Compound, Symmetry, System, Method, Remark, Result
an isolated pair of neutral Sc and Fe atoms, -, "lowest electronic state found, spin-unrestricted", scalar-relativistic CCSD(T), "less sure, as one determinant describes the pair poorly; unlike r2SCAN's", net number of unpaired spins (1.8 Å apart) 3
amorphous Al2O3 surface bearing 7.2 OH groups per nm², -, "diethyl disulfide adsorbed, 1.11 nm² cell", ωB97M-V//r2SCAN+rVV10, not checked against measurements; one patch of a glass that a learned potential made; the slab has a lower form, molecular adsorption energy (negative if bound) -1.15 eV
(10-10)-oriented 180° domain wall in ZnO with the wurtzite structure, -, "the zigzag inversion boundary IDB*, at -3% biaxial strain across the polar axis", r²SCAN, not checked against measurements, wall energy 202.3 mJ/m²; barrier for the whole wall to move one step 349.0 mJ/m²; change in polarization across the wall 196.0 μC/cm²
gaseous HfCl(NH2)3, -, name: triamidochlorohafnium, B2GP-PLYP-D3(BJ)//ωB97X-D3(BJ), not checked against measurements; the ion is at best metastable; a dipole-bound anion wouldn't show in this basis, adiabatic electron affinity -0.36 eV
isolated neutral Cl–Sr diatomic system, -, "lowest electronic state found, relative to the separate atoms", scalar-relativistic ωB97M-V, not checked against measurements, interaction energy (0.5 Å apart) 1239.2 eV; interaction energy (0.6 Å apart) 708.9 eV; interaction energy (0.7 Å apart) 444.5 eV; interaction energy (0.8 Å apart) 293.0 eV; interaction energy (0.9 Å apart) 196.0 eV; interaction energy (1 Å apart) 130.7 eV
wurtzite-type GaN with zinc substituted on 12.5% and zirconium on 12.5% of the cation sites, -, "stress-free, one quasi-random Ga36Zn6Zr6N48 cell, single domain", HSE06, the same calculation in r2SCAN+rVV10 missed its lab check, "piezoelectric constant d33 8.2 pm/V; piezoelectric constant d31 -3.3 pm/V; piezoelectric constant d15 -3.1 pm/V; piezoelectric constant d33,f of a clamped film (along c) 5.61 pm/V"
LaMg2Pd, Cmcm, "r2SCAN structure, axes a < c < b", HSE06, -, ballistic conductance per area (across the (111) plane) 0.403 ×10¹⁵ S/m²
CoCl2(10-14) slab, -, "reaction Co(OCH3)* + Cl* → Co vacancy + CoCl(OCH3)(g) at a top Co atom (originally bonded to 5 Cl), 1.49 nm² cell", ωB97M-V//r2SCAN+rVV10, not checked against measurements; its electronic state is in doubt, desorption energy of the etch product 3.48 eV
individual Cu atom on the (110) surface of Nb, -, -, PBEsol, the same calculation in r2SCAN+rVV10 missed its lab check on metal adatoms, adsorption energy from the free atom (negative if bound) -3.708 eV
a-InGaZnO4 at a low density of 5.24 g/cm³, -, "O atom (bonded to 1 In, 1 Ga and 2 Zn at 1.88 to 2.48 Å), defect-free, quenched sample 6", LAK on r2SCAN geometries, "such values missed their lab check; a learned potential made the glass; the sign means little, as η is near 1", quadrupole coupling C_Q of ¹⁷O 3.31 MHz
"NH2/NH-terminated β-Si3N4(0001) (6.0 NH2/nm², 6.0 NH/nm²)", -, "etch step (*N)SnF3 + HF(g) + H2O(g) → *NH + H2O(g) + SnF4(g) (HF breaking the last Sn-N back bond, with H2O as the proton's relay; once the site has reacted with 2 HF; Sn in place of the reacting Si atom; the site also has a dative bond to *NH; the site also has a dative bond to *NH2), 1.50 nm² cell", HSE06-D3(BJ)//r2SCAN+rVV10 with a ωB97M-V cluster correction, r2SCAN+rVV10 missed its lab check on barriers; a higher saddle may lie on the way; the saddle covers only part of the step, "activation barrier (from the adsorbed state) 1.33 eV; transition-state energy (relative to the separated reactants) 0.18 eV; reverse barrier (from the adsorbed products) 1.72 eV; overall barrier (largest rise from any state to a later one, desorption included) 3.00 eV"
clean ruthenium (0001) surface, -, "reaction HfCp(OMe)3 → C8H13HfO3* + H* (by C-H scission; HfCp(OMe)3 = (cyclopentadienyl)trimethoxohafnium), 1.01 nm² cell", rev-vdW-DF2//r2SCAN+rVV10, r2SCAN+rVV10 missed its lab check on barriers; crowded by its periodic images, activation barrier (from the adsorbed state) 0.54 eV; transition-state energy (relative to the separated reactants) -1.84 eV
Ir_2 on clean α-MoO3(010), -, "lowest form found, unreacted with the surface", rev-vdW-DF2, the same calculation in r2SCAN+rVV10 missed its lab check, binding energy per atom against isolated adatoms (positive if bound) 0.36 eV; energy to detach one atom as an isolated adatom 0.72 eV; energy per atom relative to the bulk metal 2.80 eV; binding energy per atom against free atoms (positive if bound) 4.91 eV
gaseous OsF3, -, name: osmium trifluoride, B2GP-PLYP-D3(BJ)//ωB97X-D3(BJ), "the doublet is spin-contaminated, so the true gap may differ much", electronic energy of the doublet relative to the quartet 0.41 eV
Mo, Im-3m, "Ge on Mo's site at the 1/2⟨111⟩ screw dislocation, Burgers vector 1/2⟨111⟩, line along ⟨111⟩, one defect per 8.1 Å of line", PBEsol, -, distance from Ge to its nearest atom (at the core) 2.62 Å; Löwdin charge of Ge (at the core) -0.50 e; distance of its best site from the core's centre 1.6 Å; excess Voronoi volume of its best site in the clean core 3.3 %
electron-impact dissociative attachment of CoOI gas forming CoI and O⁻, -, -, B2GP-PLYP-D3(BJ)//ωB97X-D3(BJ), not checked against measurements, thermochemical threshold energy at 0 K 2.67 eV
m-HfO2, -, "Ni_i, charge +3, spin 1/2, about C1 symmetry, nucleus: O with 1 Ni at 1.83 Å and 3 Hf at 2.18 to 2.28 Å, 1.83 Å from the atom with the most spin", r2SCAN on HSE06 geometries, -, quadrupole coupling eQVzz/h of ¹⁷O -6.10 MHz; net spin on the atom (in its Voronoi cell) -0.016 electrons
Ga2O3 in the amorphous phase, -, "O atom (neighbours Ga at 1.85 Å (which has 4 O), Ga at 1.86 Å (4 O), Ga at 1.91 Å (3 O); 2.91 Å from the defect) at an O vacancy holding one H (charge 0; as H on metal; the missing O was bonded to 3 Ga; nearest metals Ga at 1.8 Å, Ga at 2.0 Å, Ga at 2.2 Å, Ga at 3.2 Å and Ga at 3.3 Å)", LAK on r2SCAN geometries, a learned potential made the glass; this form is never the stable one in HSE06, net s spin on the atom (in its PAW sphere) 0.010 electrons; net p spin on the atom (in its PAW sphere) 0.041 electrons
cubic Dy2O3, -, Si_i, r²SCAN, -, Bader charge of the Si atom (defect charge +4) 3.29 e; Bader charge of the Si atom (defect charge +2) 1.83 e; Bader charge of the Si atom (defect charge 0) 0.57 e
dissociation of adsorbed SiHOH into adsorbed OH and SiH on Si-terminated hexagonal MoSi2(10-11), -, -, RPBE//rev-vdW-DF2, not checked against measurements, reaction energy (each species adsorbed separately) -0.21 eV
alpha-quartz SiO2, -, "N_O-F_i pair, charge -1, C1 symmetry", RPBE at r2SCAN's lattice, -, mean distance from N to 2 Si neighbours (for the defect's N) 1.722 Å; bond length F-Si (at the defect) 1.759 Å
sinoite (Si2ON2), -, Sn_Si, DD-RSH-CAM, a charge may not be stable; the carriers may be the host's own; the host's gap may be too wide, transition level above valence band (-2/-4) 7.87 eV; transition level below conduction band (-2/-4) 0.24 eV
the reaction SiCl* → Cl* + Si* on Si-terminated Mo5Si3(110), -, -, harmonic transition-state theory on RPBE//rev-vdW-DF2, the saddle is mainly another motion than the bond's breaking, "log10 of the forward rate constant in s⁻¹ (200 °C) 2.9; log10 of the forward rate constant in s⁻¹ (300 °C) 4.6; log10 of the forward rate constant in s⁻¹ (400 °C) 5.8; log10 of the backward rate constant in s⁻¹ (300 °C, per site at unit coverages) 5.1"
"Si0.5Ge0.5(100)-(2×1), with one F on each dimer atom", -, "etch step (*Si)2(*SiF)GeF + F(g) → (*Si)(*SiF)GeF2 + *Si• (F• breaking the Ge-Si back bond, from the Ge side), at a site where one Ge atom starts bonded to F at 1.74, Si at 2.40, Si at 2.41, Si at 2.46 Å, 1.22 nm² cell", HSE06-D3(BJ)//r2SCAN+rVV10, not checked against measurements; its electronic state is in doubt; one random arrangement of the alloy, reaction energy (from the separated reactants to the product) -2.67 eV